First-principles data

Q: What does r2SCAN+rVV10 give for ZnGa2SiSb4 (space group I-4, No. 82)?
A: The volume is 28 Å³/atom.

Q: What does vdW-DF3-opt2 give for MgBeC (space group R3m, No. 160)?
A: The volume is 10 Å³/atom.